Simulation summary

| Formula | Case | Method | Remark | Result |
|---|---|---|---|---|
| InGaZnO4 with an amorphous structure | 12 non-hydroxyl O atoms (those within 4 Å of the defect) at interstitial H (charge +1; as a hydroxyl; nearest metals Zn at 2.5 Å, Zn at 2.5 Å, In at 2.6 Å, In at 2.8 Å and In at 3.1 Å) | r²SCAN | not checked against measurements; a learned potential made the glass; includes a lasting rearrangement of the glass; without the cell's charged background, about 0.2 eV higher per unit of positive charge | mean initial-state ΔEB(O 1s) relative to the same atoms with no defect 0.16 eV |
| amorphous indium zinc oxide with an atomic In:Zn ratio of 1:1 | 16 O atoms (those within 4 Å of the defect) at an O vacancy holding two H (charge 0; as two H on metals; the missing O was bonded to 2 In and 1 Zn; nearest metals Zn at 1.9 Å, In at 2.0 Å, In at 2.1 Å, In at 3.1 Å and In at 3.4 Å) | r²SCAN | not checked against measurements; a learned potential made the glass; includes a lasting rearrangement of the glass | mean initial-state ΔEB(O 1s) relative to the same atoms with no defect -0.01 eV |
| amorphous oxide with a metal composition of In:Ga:Zn = 5:1:3 | 96 O atoms, defect-free, quenched sample 2 | r²SCAN | not checked against measurements; a learned potential made the glass | initial-state O 1s core-electron binding energy (CEBE) relative to the mean of all O atoms, averaged across the 24 with bonds to 3 In and 1 Zn -0.01 eV; initial-state O 1s core-electron binding energy (CEBE) relative to the mean of all O atoms, averaged across the 3 with bonds to 3 In and 2 Zn 0.14 eV; average initial-state O 1s binding energy shift of the 8 atoms coordinated by 4 In, relative to the average over all O atoms 0.09 eV; average initial-state O 1s XPS chemical shift from the overall mean binding energy for the 5 atoms coordinated to 1 In, 1 Ga and 1 Zn -0.06 eV; average initial-state O 1s XPS chemical shift from the overall mean binding energy for the 3 atoms coordinated to 1 In, 1 Ga and 2 Zn 0.08 eV; initial-state O 1s core-electron binding energy (CEBE) relative to the mean of all O atoms, averaged across the 3 with bonds to 1 In and 3 Zn -0.04 eV |
| amorphous oxide with a metal composition of In:Ga:Zn = 1:1:2 | 12 O atoms (those within 4 Å of the defect) at an O vacancy holding one H (charge +1; as H on metal; the missing O was bonded to 1 In, 1 Ga and 2 Zn; nearest metals In at 2.0 Å, Zn at 2.3 Å, Zn at 2.4 Å, Ga at 2.7 Å and Zn at 3.5 Å) | r²SCAN | not checked against measurements; a learned potential made the glass; includes a lasting rearrangement of the glass; without the cell's charged background, about 0.2 eV higher per unit of positive charge | mean initial-state ΔEB(O 1s) relative to the same atoms with no defect -0.03 eV |
| amorphous oxide with a metal composition of In:Ga:Zn = 1:4:1 | 13 non-hydroxyl O atoms (those within 4 Å of the defect) at interstitial H (charge -1; as a hydroxyl; nearest metals Ga at 2.4 Å, Ga at 2.5 Å, In at 2.6 Å, Ga at 2.7 Å and In at 2.9 Å) | r²SCAN | not checked against measurements; a learned potential made the glass; metals trap two of the electrons, and in HSE06 such forms are almost never as stable as charge +1; includes a lasting rearrangement of the glass; without the cell's charged background, about 0.2 eV higher per unit of positive charge | mean initial-state ΔEB(O 1s) relative to the same atoms with no defect -0.19 eV |
| amorphous oxide with a metal composition of In:Ga:Zn = 1:3:2 | 11 O atoms (those within 4 Å of the defect) at interstitial H (charge -1; as H on metal; nearest metals Ga at 1.6 Å, Ga at 2.5 Å, Zn at 2.8 Å, Zn at 2.9 Å and Zn at 3.4 Å) | r²SCAN | not checked against measurements; a learned potential made the glass; usually not the lowest form at this charge; includes a lasting rearrangement of the glass; without the cell's charged background, about 0.2 eV higher per unit of positive charge | mean initial-state ΔEB(O 1s) relative to the same atoms with no defect -0.12 eV |